{"formula": "Sn2Ni2BaO7", "sg": "#139", "xc": "HSE06 hybrid DFT", "remark": "not the ground state", "highest spin moment of any atom [Bohr magnetons]": 1.755}
{"formula": "RuLiF6", "sg": "#149", "xc": "vdW-DF-C09", "highest spin moment of any atom [Bohr magnetons]": 1.962}
{"formula": "V2HfN", "sg": "#129", "case": "at the lattice parameters of HfTa2N", "xc": "DFT (PBEsol)", "remark": "doubtful: two programs disagree under PBEsol", "highest spin moment of any atom [Bohr magnetons]": 0.470}
{"formula": "Bi2CuF8", "sg": "#12", "xc": "r²SCAN+rVV10", "highest spin moment of any atom [Bohr magnetons]": 0.793}
{"formula": "VHfF6", "sg": "#225", "xc": "r2SCAN meta-GGA", "highest spin moment of any atom [Bohr magnetons]": 2.416}
{"formula": "CuSn2O2Cl2", "sg": "#12", "xc": "r2SCAN meta-GGA", "highest spin moment of any atom [Bohr magnetons]": 0.639}
{"formula": "VAu5", "sg": "Amm2", "xc": "r2SCAN meta-GGA", "highest spin moment of any atom [Bohr magnetons]": 2.551}
{"formula": "AlCoMn2", "sg": "#216", "case": "+1% [001] uniaxial strain, lateral dimensions fixed", "xc": "HSE06 hybrid DFT", "highest spin moment of any atom [Bohr magnetons]": 3.757, "E(ε) − E(0) [meV per atom]": 0.691, "applied uniaxial stress (σ > 0 for tension) [GPa]": 1.849}
{"formula": "Ni2GeO4", "sg": "Fd-3m", "case": "at 8 GPa", "xc": "r2SCAN meta-GGA", "highest spin moment of any atom [Bohr magnetons]": 1.669, "observed": "Ni2GeO4 (cubic, Fd-3m) at ambient pressure: ordered moment 2.2 μB (for Ni, 4.2 K)"}
{"formula": "VSe", "sg": "P63/mmc", "case": "+2% uniaxial strain along [0001]", "xc": "SCAN", "remark": "not the ground state", "highest spin moment of any atom [Bohr magnetons]": 2.655}
{"formula": "Ba2OsBiO6", "sg": "R-3", "xc": "r²SCAN+SOC", "remark": "not the ground state", "highest spin moment of any atom [Bohr magnetons]": 2.046, "largest absolute orbital contribution to an atom's magnetic moment [Bohr magnetons]": 0.082}
{"formula": "RbCeS2", "sg": "R-3m", "xc": "DFT (PBEsol)", "highest spin moment of any atom [Bohr magnetons]": 0.901}
{"formula": "Hg2CuTi-type CoTi2Si", "xc": "HSEsol", "remark": "doubtful", "highest spin moment of any atom [Bohr magnetons]": 1.706}
{"formula": "Pt4CrV", "sg": "#47", "case": "uniaxial strain ε = -1.5% along [010]", "xc": "HSE06 hybrid DFT", "remark": "doubtful: the cells may be in different spin or electronic states, so their differences needn't come from the stated change", "highest spin moment of any atom [Bohr magnetons]": 3.369, "E(ε) − E(0) [meV per atom]": 1.184, "applied uniaxial stress (σ > 0 for tension) [GPa]": -1.661}
{"formula": "Ni4CaO8", "sg": "#166", "xc": "HSE06 hybrid DFT", "highest spin moment of any atom [Bohr magnetons]": 1.732}
{"formula": "Li3CeBi2", "sg": "P-3m1", "case": "+0.75% biaxial strain in the (10-10) plane", "xc": "WC", "highest spin moment of any atom [Bohr magnetons]": 0.958}
{"formula": "2H-VTe2", "xc": "HSEsol", "highest spin moment of any atom [Bohr magnetons]": 1.473}
{"formula": "KNdTe2", "sg": "R-3m", "xc": "HSE06 hybrid DFT", "highest spin moment of any atom [Bohr magnetons]": 3.027}
{"formula": "GaNiFeMn", "sg": "#216", "case": "at a pressure of 2.5 GPa", "xc": "HSE06 hybrid DFT", "remark": "doubtful: the run may have ended in a false, metastable or unconverged electronic or spin state", "highest spin moment of any atom [Bohr magnetons]": 3.925}
{"formula": "Pb2VBr6", "sg": "#12", "case": "at the lattice parameters of VPb2I6", "xc": "PBEsol+SOC", "highest spin moment of any atom [Bohr magnetons]": 2.629, "largest absolute orbital contribution to an atom's magnetic moment [Bohr magnetons]": 0.042}
{"formula": "Mn2GeS4", "sg": "I-42m", "xc": "DFT (PBEsol)", "highest spin moment of any atom [Bohr magnetons]": 3.726, "observed": "Mn2GeS4 (orthorhombic, Pnma): ordered moment 4.7 μB (for Mn, 4.2 K)"}
{"formula": "AgFeSe2", "sg": "I-42d", "case": "on the lattice of AgFeS2", "xc": "r2SCAN meta-GGA", "highest spin moment of any atom [Bohr magnetons]": 3.277}
{"formula": "Fe2BaO6", "sg": "#162", "xc": "LAK", "remark": "not the ground state", "highest spin moment of any atom [Bohr magnetons]": 2.713}
{"formula": "CuSrCl4", "sg": "#140", "xc": "DFT-LDA", "remark": "not the ground state", "highest spin moment of any atom [Bohr magnetons]": 0.410}